HfTi2Fe3IrRh2Ga3 [Cm] by PBEsol => energy of formation -0.7 eV/atom
Y<sub>6</sub>BSe<sub>3</sub>S<sub>2</sub> [#12] by MACE-MPA-0 (machine-learned potential) => energy of formation -1.7 eV/atom
CoIr<sub>2</sub>Ge<sub>4</sub> [#12] by BEEF-vdW (remark: doubtful: it includes the strain energy of another functional's geometry) => energy of formation -0.2 eV/atom
CoLa<sub>2</sub>Ba [#160] by PBEsol => energy of formation 0.0 eV/atom
Ir<sub>5</sub>Sc<sub>4</sub>Y [#123] by PBEsol => energy of formation -0.9 eV/atom
PbHgO<sub>3</sub> [#148] by MS1 (remark: doubtful: it includes the strain energy of another functional's geometry) => energy of formation -0.6 eV/atom
GaRhLa [#129] by PET-MAD-S 1.6 (machine-learned potential) => energy of formation -0.8 eV/atom
CaPbO<sub>3</sub> (calcium metaplumbate) [#62] by MS-B86bl (remark: doubtful: it includes the strain energy of another functional's geometry) => energy of formation -1.6 eV/atom
ilmenite-type zinc metagermanate [#148] by SevenNet-l3i5 (machine-learned potential) => energy of formation -1.6 eV/atom
double perovskite TaScBa<sub>2</sub>O<sub>6</sub> [#225] by r2SCAN => energy of formation -3.5 eV/atom
BiCa<sub>2</sub>F [#14] by SevenNet-l3i5 (machine-learned potential) => energy of formation -2.0 eV/atom
Ni<sub>3</sub>Co<sub>3</sub>ZrSi<sub>6</sub> [#35] by LAK (remark: doubtful: it includes the strain energy of another functional's geometry) => energy of formation -0.3 eV/atom
Zr<sub>5</sub>C<sub>4</sub>N [#71] by r2SCAN+D3(BJ)-ATM => energy of formation -1.3 eV/atom
Cd<sub>3</sub>LiCsO<sub>4</sub> [#8] by MACE-MPA-0 (machine-learned potential) => energy of formation -1.3 eV/atom
SnZn<sub>5</sub>Ca<sub>3</sub>Li<sub>3</sub> [#44] by r2SCAN => energy of formation -0.2 eV/atom
Y2GaTe [Cmcm] by PET-OMat-S (machine-learned potential) => energy of formation -1.1 eV/atom